{"compound": "CdAl2SnAs4", "space_group": "I-4", "method": "DD-r²SCANH with spin-orbit coupling", "calculated energy band gap [eV]": 1.15}
{"compound": "Mg3Al4O9", "space_group": "P-1", "method": "HSE06 hybrid DFT", "calculated energy band gap [eV]": 6.67}
{"compound": "Mo6CuZn3N2", "space_group": "R32", "method": "r2SCAN meta-GGA", "calculated energy band gap [eV]": 0.00}
{"compound": "Be(HCO3)2", "space_group": "C2221", "method": "r²SCAN+rVV10", "magnetic moment per atom [μB/atom]": 0.00}